Computed values

[WC] hcp Re (P63/mmc) (remark: doubtful): average v_F = 5.023 10⁵ m/s